Simulation summary

| Formula | Symmetry | Case | Method | Remark | E_surf [J/m^2] |
|---|---|---|---|---|---|
| Nb15Al3Sn2 | P-4m2 | (101) surface | r²SCAN | - | 2.2 |
| TiTa2Co9 | P-3m1 | (10-10) surface | r²SCAN | - | 2.7 |
| BaAuP(101̄2) slab | No. 194 | - | r²SCAN+rVV10 | - | 0.8 |
| Sr₃BiMnFeTa₂O₁₂(110) slab | No. 9 | - | r²SCAN | may be polar | 0.9 |